monoclinic Mn₆O₇F₅ (space group Cm, no. 8) was studied in r2SCAN+U, where its Pugh ratio (K/G) equals 2.05, its longitudinal elastic wave velocity (v_l) equals 6.68 km s⁻¹, its transverse sound velocity equals 3.63 km s⁻¹, its mean sound speed equals 4.05 km s⁻¹, its characteristic Debye temperature Θ equals 543 K and its κ_L,min equals 1.6 W/(m K).